Computed values

r²SCAN gives Ni substituting for Au in AuCu5Zn2 (Pbam) (1 in 4) an electronic density of states near the Fermi level (within about 0.4 eV) of 0.291 states/eV per atom.